{"compound": "oxygen-vacancy–hydrogen complex near the amorphous SiO2/amorphous InGaZnO4 interface (model no. 2)", "system": "3.2 Å into the amorphous InGaZnO4 from interface 1", "method": "HSE06", "remark": "one site in one model; a nearby site is lower; a lower state of another sort isn't counted; a lower structure may be missing; the passivant doesn't stay bonded at the defect; includes a wider rearrangement of the stack; an unsure charge correction; not checked against measurements", "binding energy (positive if bound) relative to interstitial H 5.0 Å into the amorphous InGaZnO4 (Fermi level at the VBM of amorphous InGaZnO4) [eV]": 1.75}